First-principles data

When the reaction MoCp2Cl2* + Al(CH3)3* → MoCp2Cl* + Al(CH3)3Cl* on Mo(110) is calculated with rev-vdW-DF2 (remark: this method puts whole depositions too far uphill; a pose with a barely broken bond is lower), the reaction energy at infinite separation of the adsorbed species is -2.09 eV.

We ran rev-vdW-DF2//r2SCAN+rVV10 on the reaction Ru(dmpd)* + H2 → RuH* + Hdmpd on amorphous SiO2 with 4.1 OH per nm², carrying the product of O-H* + Ru(dmpd)2 → O-Ru(dmpd)* + Hdmpd (1.45 nm² cell) (remark: not checked against measurements; one patch of a glass that a learned potential made; the precursor's own reaction is doubtful; the slab has a lower form) and found that its final-state energy with products adsorbed, relative to reactants at infinite separation is -0.23 eV, its net reaction energy with reactants and products at infinite separation is 2.83 eV and its desorption energy of the gaseous by-product is 3.07 eV.

When RuO₃(a) → RuO₂(a) + O(a) on the Ru(101̄5) facet is calculated with r2SCAN+rVV10//rev-vdW-DF2 (remark: this method puts whole depositions too far uphill), the reaction energy at infinite separation of the adsorbed species is -1.10 eV.

We ran optB88-vdW//rev-vdW-DF2 on the reaction cyclo[CCH2CH2CHCCH2CH2CH]* → cyclo[CCH2CH2CHCCHCH2CH]* + H* on Ir(111) (remark: not checked against measurements) and found that its reaction energy at infinite separation of the adsorbed species is -0.33 eV.